PBEsol predicts that Mn3NiN [P4/mmm] (-1% axial strain in the [110] direction) (remark: doubtful) has a σ (uniaxial, tension positive) of -3.455 GPa. PBE predicts that Sc2InN3 [Immm] (-3% strain along [010], no Poisson relaxation) has a σ (uniaxial, tension positive) of -11.11 GPa. PBEsol gives PdAuSn4Sb4 [C222] (-1.2% axial strain in the [010] direction) a σ (uniaxial, tension positive) of -0.907 GPa. rVV10 gives WRe3O12 [Pmm2] (+1.6% uniaxial strain along [100], other dimensions held) a σ (uniaxial, tension positive) of 4.146 GPa. rev-vdW-DF2 gives WMo3SeTe7 [P3m1] (+3% strain along [11-20], no Poisson relaxation) a σ (uniaxial, tension positive) of 3.513 GPa. PBE gives chalcopyrite CuInSe2 [I-42d] (+2% uniaxial strain along [001], other dimensions held) (remark: doubtful) a σ (uniaxial, tension positive) of 1.510 GPa. PBEsol predicts that ordered Mg0.2Cd0.8O [Cm] (+2% strain along [010], no Poisson relaxation) has a σ (uniaxial, tension positive) of 2.755 GPa. LDA predicts that BaPbZr2O6 [P4/mmm] (-4.5% axial strain in the [110] direction) has a σ (uniaxial, tension positive) of -10.60 GPa.